Computed values

Compound & Space group & Theory & Theoretical bandgap [eV] \\
\hline
Ca$_2$N$_3$V & C2/c & HSE06 & 2.74 \\